DFT results

YScCr2O8 in F222 by r2SCAN+U -> other spins edge below the valence band top 2.07 eV, other spins edge above the conduction band bottom 0.61 eV
P2Se7 in P-1 by r2SCAN+rVV10 -> electron density of states mass 4.7 m_e, effective density of conduction states at 300 K 2.5e+20 per cm³, distance to the next conduction band 0.01 eV, hole mass 1.5 m_e, hole density of states mass 2.7 m_e, effective density of valence states at 300 K 1.1e+20 per cm³
Rb2SrPbCl6 in P2_1/c by r2SCAN+rVV10 -> mean Bader basin volume (Rb) 28.7 Å³, mean Bader basin volume (Sr) 18.5 Å³, mean Bader basin volume (Pb) 23.8 Å³, mean Bader basin volume (Cl) 36.9 Å³
Zr6AuGa in Pm-3 by r²SCAN -> interband ε2 (3 eV) 11, interband ε2 (5 eV) 6.8